DFT results

When the (1 1 0) surface plane of chalcopyrite copper aluminum ditelluride (8.5 Å thick layer) is calculated with PBE+D4, the electron affinity χ is 4.12 eV.

Measurements on Ta2O5 (phase not stated) find an electron affinity of 3.3 eV. When the (0 1 0) surface plane of tantalum pentoxide (Ta$_2$O$_5$) in No. 65 (19.4 Å thick layer) is calculated with r2SCAN meta-GGA, the electron affinity χ is 4.47 eV.

Measurements on CdSe (hexagonal, P63mc) find an electron affinity of 4.95 eV. We ran DFT-LDA on the (1 1 0) surface plane of zinc-blende cadmium selenide (10.8 Å thick layer) and found that its electron affinity χ is 4.77 eV.

We ran r2SCAN+D3(BJ) on an isolated sheet of BiSb$_3$Se$_6$ in No. 8 (layer number N = 1) and found that its electron affinity χ is 4.84 eV.